Computed values

RS-DDH predicts that C<sub>2</sub>H<sub>9</sub>N<sub>4</sub>O<sub>4</sub>Bi (space group #9) has a computed E<sub>g</sub> of 6.27 eV.

DFT (PBEsol) predicts that Fe<sub>6</sub>CdSi (space group #166) (spin-polarized, FM) has a computed E<sub>g</sub> of 0.00 eV.

HSE06 hybrid DFT predicts that B<sub>4</sub>NP<sub>2</sub>As (space group #156) (pressure: 7.5 GPa) has a computed E<sub>g</sub> of 0.66 eV.

r2SCAN meta-GGA gives SrCu2O2 (space group I41/amd) (+2% biaxial strain in the (001) plane, other dimensions held) a computed E<sub>g</sub> of 2.11 eV. Experimentally, unstrained SrCu2O2 (tetragonal, I41/amd) has a band gap of 3.3 eV (direct).

RS-DDH gives KSeO<sub>4</sub> (space group #2) a computed E<sub>g</sub> of 7.51 eV.

DFT-LDA gives Ag<sub>6</sub>CdGa (space group #123) a computed E<sub>g</sub> of 0.00 eV.

HSE06 hybrid DFT gives Co<sub>2</sub>Cu<sub>3</sub>Pt<sub>3</sub> (space group #6) (same cell size and shape as Co<sub>2</sub>Cu<sub>3</sub>Ni<sub>3</sub>) a computed E<sub>g</sub> of 0.00 eV.

HSE06 hybrid DFT gives Ca<sub>2</sub>LaNbO<sub>6</sub> (space group #14) (-1% axial strain in the [001] direction) a computed E<sub>g</sub> of 4.82 eV.